Calculated properties

Calculations on ruthenium-site silver ($\mathrm{Ag_{Ru}}$) in RuCuAl$_4$ (I4/mmm, tetragonal) (on 1 of 4 sublattice sites) with r²SCAN+rVV10 yield an average DOS within approximately ±0.4 eV of the Fermi level of 0.368 states/eV per atom. With SG4, we obtain for ZrAgZn$_2$ (Cmcm, orthorhombic) an average DOS within approximately ±0.4 eV of the Fermi level of 0.515 states/eV per atom. Calculations on RuNi8 (I4/mmm) with HSE06 yield an average DOS within approximately ±0.4 eV of the Fermi level of 0.328 states/eV per atom, a spin polarisation near the Fermi level of -31.16 % and a largest atomic spin magnetic moment of 1.958 μB. Calculations on a neutral N interstitial in Hf2AgZn2 (P4/mbm) (30-atom cell) with MS-B86bl yield an average DOS within approximately ±0.4 eV of the Fermi level of 0.535 states/eV per atom. Calculations on Ti$_5$MnIr$_6$ (Immm, orthorhombic) with HSE06 yield an average DOS within approximately ±0.4 eV of the Fermi level of 0.330 states/eV per atom, a spin polarisation near the Fermi level of 5.43 % and a largest atomic spin magnetic moment of 4.099 μB. Calculations on a neutral Cu interstitial in CuGa5 (I4/mcm) (24-atom cell) with PBEsol yield an average DOS within approximately ±0.4 eV of the Fermi level of 0.342 states/eV per atom. Calculations on a neutral potassium vacancy ($\mathrm{V_{K}}$) (9-fold site) in K$_3$Ag$_2$F$_7$ (Ccce, orthorhombic) (24-atom supercell) with r2SCAN yield an average DOS within approximately ±0.4 eV of the Fermi level of 0.228 states/eV per atom. Calculations on niobium-site titanium ($\mathrm{Ti_{Nb}}$) in Nb$_2$Ge (I4/mcm, tetragonal) (on 1 of 16 sublattice sites) with PBEsol yield an average DOS within approximately ±0.4 eV of the Fermi level of 0.716 states/eV per atom. With PBEsol, we obtain for La2RuNi3Si4 (P-4m2) an average DOS within approximately ±0.4 eV of the Fermi level of 0.507 states/eV per atom. With r2SCAN, we obtain for TaV$_2$W$_3$ (P4/mmm, tetragonal) an average DOS within approximately ±0.4 eV of the Fermi level of 0.805 states/eV per atom. Calculations on V3Cr4 (R3m) with r²SCAN-L yield an average DOS within approximately ±0.4 eV of the Fermi level of 0.871 states/eV per atom. With PBEsol, we obtain for YIr6Ge3Si (P-6m2) an average DOS within approximately ±0.4 eV of the Fermi level of 0.362 states/eV per atom. With HSE03, we obtain for Pd$_8$Al$_2$Sb (C2/m, monoclinic) an average DOS within approximately ±0.4 eV of the Fermi level of 0.326 states/eV per atom. Calculations on a neutral niobium vacancy ($\mathrm{V_{Nb}}$) in Nb$_2$CuC MAX phase (32-atom supercell) with HSE06 yield an average DOS within approximately ±0.4 eV of the Fermi level of 0.483 states/eV per atom. Calculations on tantalum-site molybdenum ($\mathrm{Mo_{Ta}}$) in TaNi$_3$ (P6$_3$/mmc, hexagonal) (on 1 of 6 sublattice sites) with HSEsol yield an average DOS within approximately ±0.4 eV of the Fermi level of 0.299 states/eV per atom. With SG4, we obtain for a neutral gallium vacancy ($\mathrm{V_{Ga}}$) in AuGa$_2$Se$_4$ (P-42m, tetragonal) (28-atom supercell) an average DOS within approximately ±0.4 eV of the Fermi level of 0.379 states/eV per atom. With PBEsol, we obtain for Mn substituting for Ge (site 1 of 5) in Ge7C (Pmm2) (1 in 56) an average DOS within approximately ±0.4 eV of the Fermi level of 0.125 states/eV per atom, a spin polarisation near the Fermi level of 3.25 %, a net spin magnetic moment per cell of 3.416 μB and a largest atomic spin magnetic moment of 3.175 μB. Calculations on sulfur-site tellurium ($\mathrm{Te_{S}}$) (site 3 of 4) in In$_5$S$_7$ (C2/m, monoclinic) (on 1 of 21 sublattice sites) with PBEsol yield an average DOS within approximately ±0.4 eV of the Fermi level of 0.165 states/eV per atom. With r2SCAN, we obtain for platinum-site palladium ($\mathrm{Pd_{Pt}}$) in LiBa$_2$PtO$_6$ (Fm-3m, cubic) (on 1 of 4 sublattice sites) an average DOS within approximately ±0.4 eV of the Fermi level of 0.795 states/eV per atom. With PBEsol, we obtain for Co$_3$NiB$_4$ (Cm, monoclinic) an average DOS within approximately ±0.4 eV of the Fermi level of 0.434 states/eV per atom and a mixing enthalpy with respect to Cmcm NiB and Cmcm CoB of -3.913 meV per atom. Calculations on neutral antisite chromium on the titanium sublattice ($\mathrm{Cr_{Ti}}$) in Ti$_2$Cr$_2$CN$_3$ (R-3m, rhombohedral) (32-atom supercell) with HSE06 yield an average DOS within approximately ±0.4 eV of the Fermi level of 0.260 states/eV per atom, a spin polarisation near the Fermi level of 23.97 %, a net spin magnetic moment per cell of 22.96 μB and a largest atomic spin magnetic moment of 2.585 μB. Calculations on a neutral tin vacancy ($\mathrm{V_{Sn}}$) (site 2 of 3) in Sr$_2$InRh$_3$Sn$_4$ (P-4m2, tetragonal) (30-atom supercell) with PBEsol yield an average DOS within approximately ±0.4 eV of the Fermi level of 0.609 states/eV per atom. Calculations on YScCu (I4mm, tetragonal) with r²SCAN+SOC yield an average DOS within approximately ±0.4 eV of the Fermi level of 1.038 states/eV per atom. With rev-vdW-DF2, we obtain for ZrMoTiSe3Te3 (Cm) an average DOS within approximately ±0.4 eV of the Fermi level of 0.625 states/eV per atom. With r2SCAN, we obtain for neutral antisite zirconium on the titanium sublattice ($\mathrm{Zr_{Ti}}$) (7-fold site) in ordered Zr$_{0.5}$Ti$_{0.5}$Si$_{0.5}$Ge$_{0.5}$ (Pm, monoclinic) (32-atom supercell) (remark: doubtful: the average over energy may be far from the value at the Fermi level itself, and can even change the other way) an average DOS within approximately ±0.4 eV of the Fermi level of 0.394 states/eV per atom. Calculations on ordered Ba$_{1.5}$Sr$_{0.5}$PdAg$_3$Ga$_4$ (Fmm2, orthorhombic) with HSE06 yield an average DOS within approximately ±0.4 eV of the Fermi level of 0.446 states/eV per atom. With r2SCAN, we obtain for manganese-site copper ($\mathrm{Cu_{Mn}}$) in MnIr$_2$Ga (Fm-3m, cubic) (on 1 of 8 sublattice sites) an average DOS within approximately ±0.4 eV of the Fermi level of 0.521 states/eV per atom, a spin polarisation near the Fermi level of 64.00 %, a net spin magnetic moment per cell of 29.68 μB and a largest atomic spin magnetic moment of 3.774 μB. Calculations on a neutral arsenic vacancy ($\mathrm{V_{As}}$) in Ca$_2$Rh$_3$As (R-3m, rhombohedral) (24-atom supercell) with r2SCAN yield an average DOS within approximately ±0.4 eV of the Fermi level of 0.545 states/eV per atom. Calculations on Au4Ag2Li2Cd (C2/m) with HSE06 yield an average DOS within approximately ±0.4 eV of the Fermi level of 0.232 states/eV per atom and a mixing enthalpy with respect to C2/m Au$_4$Ag$_2$Li$_3$ and C2/m Au$_4$Ag$_2$Cd$_3$ of -10.52 meV per atom. Calculations on SnGe$_8$C (Cm, monoclinic) with r²SCAN+SOC yield an average DOS within approximately ±0.4 eV of the Fermi level of 0.077 states/eV per atom. With r2SCAN, we obtain for a neutral Al vacancy in C15 ScAl2 (Fd-3m) (24-atom cell) an average DOS within approximately ±0.4 eV of the Fermi level of 0.643 states/eV per atom. With TASK, we obtain for RhAl$_5$ (I4/mcm, tetragonal) an average DOS within approximately ±0.4 eV of the Fermi level of 0.231 states/eV per atom.